Calculated properties

formula & space group & case & method & separation between the bromine atom and each of its 4 nearest indium atoms [Å] \\
\hline
zinc-blende indium arsenide & F$\bar{4}$3m, no. 216 & Br-for-As substitution, defect charge of +2 & GGA-PBEsol & 2.97 \\